SrTl2 (P63/mmc)
functional: PBEsol with the coupling to phonons
electronic heat capacity coefficient γ_el: 2.55 mJ/(mol K²)

LiIrAl2 (Fm-3m)
functional: PBEsol with the coupling to phonons
electronic heat capacity coefficient γ_el: 5.27 mJ/(mol K²)

orthorhombic Ba-Pd-Tl-Bi compound BaPdTlBi (Cmcm)
functional: PBEsol with the coupling to phonons
electronic heat capacity coefficient γ_el: 8.82 mJ/(mol K²)

tetragonal Zr-Rh-Cu compound Zr₄RhCu (I422)
functional: PBEsol with the coupling to phonons
electronic heat capacity coefficient γ_el: 34.54 mJ/(mol K²)

rock-salt InAs (Fm3̄m)
functional: PBEsol with the coupling to phonons
electronic heat capacity coefficient γ_el: 5.12 mJ/(mol K²)

tetragonal LaPt₂B₂C (I4/mmm)
functional: PBEsol with the coupling to phonons
electronic heat capacity coefficient γ_el: 8.60 mJ/(mol K²)

NbS (I41md)
functional: PBEsol with the coupling to phonons
electronic heat capacity coefficient γ_el: 4.13 mJ/(mol K²)

tetragonal Ba-Tl-Ga compound BaTl₂Ga₂ (I4/mmm)
functional: PBEsol with the coupling to phonons
electronic heat capacity coefficient γ_el: 4.48 mJ/(mol K²)